Computed values

SiO2/Si(110) interface, Si atom (bonded to 4 Si at 2.34 to 2.36 Å; 3.8 Å from the defect's centre; 6.5 Å into the Si from the other interface) at a Si vacancy (charge -1; spin moment 1 μB; 8.6 Å into the Si from the interface) in a stack by PBEsol ΔSCF on HSE06 geometries (remark: atoms' shifts narrowly missed their lab check; one small model of the interface; the frozen core made Si's shifts 12% too large in test molecules) => initial-state part of the Si 2p shift (relative to the mean line inside the Si without the defect) -0.34 eV, final-state (screening) part of the Si 2p shift (relative to the mean line inside the Si without the defect) -0.04 eV
HfO2/SiO2/Si(001), Si atom (bonded to 1 H at 1.49 Å, 2 O at 1.63 Å and 1 Si at 2.44 Å; bonded to the added H; 0.5 Å into the amorphous SiO2 from the Si/SiO2 interface at the channel's upper face) at interstitial H (charge 0; spin moment 1 μB; 1.4 Å into the amorphous SiO2 from the Si/SiO2 interface at the channel's upper face) in a stack by PBEsol ΔSCF on HSE06 geometries (remark: atoms' shifts narrowly missed their lab check; one small model of the interface; the frozen core made Si's shifts 12% too large in test molecules) => initial-state part of the Si 2p shift (relative to the same atom without the defect) -0.16 eV, final-state (screening) part of the Si 2p shift (relative to the same atom without the defect) 0.22 eV